First-principles data

Compound; Symmetry; Case; Theory; Atomic volume [Å³/atom]
CsRbTeF6; P3; ε_biax = -0.5% in the (0001) plane; DFT (r2SCAN); 18.7